Calculated properties

Compound, Symmetry, Functional, Result
FeY2Ge2, C2/m, r2SCAN, bulk modulus K 88 GPa
MgCa2Ba2, I4/mmm, r2SCAN, nearest-neighbour Ba–Mg distance 3.75 Å; minimum Ca–Ca interatomic distance 3.85 Å
PdSrAs, I41md, r2SCAN, volume-normalised absorption cross-section of a small spherical particle in water over 400–700 nm 22 μm²/μm³; volume-normalised absorption cross-section of a small spherical particle in water over 700–1350 nm 13 μm²/μm³
Ni2RhB, Cmcm, r2SCAN, mean atomic volume 10.1 Å^3/atom
OsNi3La2Si4, P-4m2, r2SCAN, nearest-neighbour Ni–Si distance 2.36 Å; nearest-neighbour Os–Si distance 2.39 Å; nearest-neighbour La–Ni distance 3.11 Å
CeRbGeS4, P21/m, r2SCAN+rVV10, "Rb 4p electron count per atom (filled states) 6.0; rubidium 4p band centre (filled states only, valence band top at zero) -11.27 eV; Ce 5d electron count per atom (filled states) 1.7; Ce 4f electron count per atom (filled states) 1.2; cerium 4f band centre (filled states only, valence band top at zero) -0.26 eV; Ge 4s electron count per atom (filled states) 1.1"
Cr7Zr6, C2/m, r2SCAN, avg. Bader vol. (Zr) 18.6 Å^3; avg. Bader vol. (Cr) 17.9 Å^3
GaPdZr, P-6m2, r2SCAN, average interband ε₂ between 800 and 2500 nm 28
VInF2, R-3m, r2SCAN+U+rVV10, average Bader charge of In 0.07 e; average Bader charge of V 1.60 e; average Bader charge of F -0.84 e
InIrCa2N, P4/mmm, r2SCAN, Re(ε) at 633 nm -10; imaginary part of the dielectric function at 633 nm 14
OsSi2, Cmce, r2SCAN, "Os 5d electron count per atom (filled states) 7.3; osmium 5d band centre (filled states only, valence band top at zero) -3.30 eV; Si 3p electron count per atom (filled states) 2.7; silicon 3p band centre (filled states only, valence band top at zero) -4.92 eV"
C15H14Br2O4, P-1, HSE06, theoretical bandgap 3.39 eV
AlGaIrCo, P4mm, r2SCAN, nearest-neighbour Co–Ga distance 2.47 Å; nearest-neighbour Co–Al distance 2.50 Å; nearest-neighbour Ir–Al distance 2.58 Å
Mo2TiBa3O9, C2, r2SCAN+U, hole eff. mass (b direction) 0.79 m_0; hole effective mass at 11° from [10−1] 7.8 m_0; mh at 24° to the (001) plane normal 25 m_0
V2O2(OH)3, Cm, r2SCAN+U+rVV10, mean atomic volume 8.5 Å^3/atom
AgPt3Ti8, P4/mmm, r2SCAN, Ti 3d electron count per atom (filled states) 2.9; centre of gravity of the occupied Ti 3d states with respect to the Fermi energy -1.66 eV; Pt 5d electron count per atom (filled states) 8.9; centre of gravity of the occupied Pt 5d states with respect to the Fermi energy -4.37 eV; Ag 4d electron count per atom (filled states) 9.7; centre of gravity of the occupied Ag 4d states with respect to the Fermi energy -5.38 eV
C5H5ClN2, P21/c, r2SCAN+rVV10, "Cl 3p electron count per atom (filled states) 5.1; chlorine 3p band centre (filled states only, valence band top at zero) -3.94 eV"
BaB4O6F2, Cc, r2SCAN, elastic modulus c44 4.5 GPa; elastic modulus c55 3.8 GPa; elastic modulus c66 62.8 GPa; elastic modulus c15 -5.4 GPa; elastic modulus c25 -3.3 GPa; elastic modulus c35 -4.0 GPa
In4AuPdBa2, Amm2, r2SCAN, volume-normalised absorption cross-section of a small spherical particle in water over 400–700 nm 19 μm²/μm³; volume-normalised absorption cross-section of a small spherical particle in water over 700–1350 nm 6.8 μm²/μm³
zero-dimensional perovskite Cs4PbBr6, R-3c, r2SCAN+rVV10, "Cs 5p electron count per atom (filled states) 6.0; cesium 5p band centre (filled states only, valence band top at zero) -6.95 eV; Pb 6s electron count per atom (filled states) 1.9; lead 6s band centre (filled states only, valence band top at zero) -6.20 eV; Pb 6p electron count per atom (filled states) 1.4; Br 4p electron count per atom (filled states) 5.7"
ordered Cs0.5Na0.5TlBr4, I-4, r2SCAN+rVV10, magnitude of the Na quadrupole coupling constant 0.613 MHz; highest nuclear quadrupole resonance frequency of sodium 0.307 MHz
C8H11N5O3, P-1, r2SCAN+rVV10, mean atomic volume 8.5 Å^3/atom
InMg2, Immm, r2SCAN, orbital-resolved DOS at EF for In 5s (eV⁻¹ per In atom) 0.089; orbital-resolved DOS at EF for In 5p (eV⁻¹ per In atom) 0.35
C7H5NSSe, P21/c, r2SCAN+rVV10, splitting of the top two valence bands 0.00 eV